Task: estimate the TM result for TiRh (P4/mmm) (+1.5% uniaxial strain along [001]).
Answer: calculated E_g 0.00 eV
In the lab, unstrained TiRh (phase not stated) shows a band gap of 0 eV (a metal, no gap).

Q: What does WC give for RbCd₂Zn₂As₃ (P4̄m2, no. 115) (remark: doubtful: it includes the strain energy of another functional's geometry)?
A: The enthalpy of formation is -0.20 eV per atom.

Task: estimate the PET-OMat-S (machine-learned potential) result for BaCuAs (I4₁md, no. 109).
Answer: V/N 25.5 Å3/atom

Q: What does DFT-LDA give for Sn₂MnSe₃S₃ (Cm, no. 8)?
A: The calculated E_g is 0.00 eV.

Q: What does HSE give for Fe₆In₂N (Fm3̄m, no. 225)?
A: The spin polarization near E_F is 2.49 % and the largest local spin magnetic moment μ_spin is 2.843 μ_B.

Q: What does MACE-MPA-0 (machine-learned potential) give for Ba₃Au₂Zn₂P₄ (P3̄m1, no. 164) (-2% biaxial strain in the (0001) plane)?
A: The V/N is 24.1 Å3/atom.

Task: estimate the DFT-LDA result for InAl₃N₃Sb (Cm, no. 8).
Answer: density of states within about 0.2 eV of the Fermi energy 0.227 states/eV per atom

Q: What does r²SCAN give for Zr₃In₂S₆ (C2/m, no. 12) (-2.25% biaxial strain in the (010) plane)?
A: The cell length a is 6.150 Å, the lattice parameter b is 10.99 Å, the lattice parameter c is 7.760 Å, the ρ_calc is 4.565 g/cc, the mean NN distance is 2.652 Å and the minimum first-shell coordination distance d_min of S is 2.574 Å.